Calculated properties

cubic Ba4O12Sc3U (Im-3m)
functional: r2SCAN
magnitude of e²qQ/h at the Sc site: 20.9 MHz
highest Sc NQR frequency: 4.47 MHz
zz component of the U electric-field-gradient tensor in its principal axis system: 0.00 ×10²¹ V/m²

monoclinic La3N6NpSr2 (C2/m)
functional: r2SCAN
E_above_hull: 19 meV per atom
E_coh: 5.43 eV per atom
mass density: 7.06 g/cm³
ΔEf with SOC: -1.397 eV per atom

Rb5CeO4 (Cmmm)
functional: r²SCAN+rVV10
number of interstitial electrons per formula unit: 0.29

orthorhombic AgSr2Te3 (Cmcm)
functional: r²SCAN+rVV10
wavelength of the reflectance dip: 680 nm
reflectance R(λ_dip): 8 %

rhombohedral NRuV2 (R3m)
functional: r2SCAN
imaginary dielectric function ε2 (interband only) at 0.5 eV: 49
imaginary dielectric function ε2 (interband only) at 0.75 eV: 66
imaginary dielectric function ε2 (interband only) at 1 eV: 62
imaginary dielectric function ε2 (interband only) at 1.25 eV: 48
imaginary dielectric function ε2 (interband only) at 1.5 eV: 52
imaginary dielectric function ε2 (interband only) at 2 eV: 49

trigonal MgO2Zn (P3m1)
functional: r2SCAN
elastic modulus c11: 208 GPa
elastic modulus c12: 116 GPa
elastic modulus c13: 102 GPa
elastic modulus c33: 180 GPa
elastic modulus c44: 47.2 GPa
elastic modulus c14: -1.0 GPa

orthorhombic Nb3RhV2 (Cmmm)
functional: r2SCAN
ħω_p (intraband, unscreened): 4.05 eV
unscreened plasma energy (minimum over polarisation directions): 3.42 eV
lowest volume plasmon energy Ep: 10.73 eV
−ε1/ε2 at 633 nm: 0.25
αs (opaque sample): 33 %
luminous transmittance of a 10 nm thick film: 16 %

orthorhombic La2PdSr (Cmcm)
functional: r2SCAN
average volume per atom: 35.1 A^3/atom

hexagonal Ba3In (P6_3/mmc)
functional: r2SCAN
total magnetic moment per atom: 0.20 μ_B/atom

Ce2Ni5B4 (C2/m)
functional: r2SCAN
elastic modulus c11: 294 GPa
elastic modulus c12: 113 GPa
elastic modulus c13: 73.2 GPa
elastic modulus c22: 217 GPa
elastic modulus c23: 95.0 GPa
elastic modulus c33: 238 GPa

CaRuRhGe2 (I-4m2)
functional: r2SCAN
450 nm reflectance: 45 %
550 nm reflectance: 45 %
633 nm reflectance: 49 %
650 nm reflectance: 49 %

orthorhombic BaPb3S4 (Cmmm)
functional: r²SCAN shifted to the HSE06 gap + SOC
calculated absorption edge offset above Eg: 0.21 eV
E_onset (direct absorption, α = 10/μm): 1.87 eV
α_direct at λ = 589 nm: 18 per μm
ideal solar cell efficiency η (thickness L = 0.5 μm, direct absorption): 19.2 %

SbI2F6 (P-1)
functional: r²SCAN+rVV10
electron effective mass along a direction 17° from [1−11]: 12 m_e
electron effective mass along a direction 20° from [110]: 20 m_e
electron effective mass along a direction 11° from [1−1−1]: 32 m_e

trigonal LiTbTe2 (P-3m1)
functional: r²SCAN+rVV10
in-plane (ab) electron effective mass: 0.38 m_e
electron mass parallel to the c-axis: 1.1 m_e

tetragonal Br6SbSnTl (P4_2nm)
functional: r²SCAN+rVV10
E_above_hull: 81 meV per atom
E_coh: 2.66 eV per atom
mass density: 4.63 g/cm³
ΔEf with SOC: -0.692 eV per atom

trigonal NiO6RhRu (P-31c)
functional: r²SCAN+U
elastic modulus c11: 312 GPa
elastic modulus c12: 119 GPa
elastic modulus c13: 98.5 GPa
elastic modulus c33: 175 GPa
elastic modulus c44: 80.2 GPa
elastic modulus c15: -16.2 GPa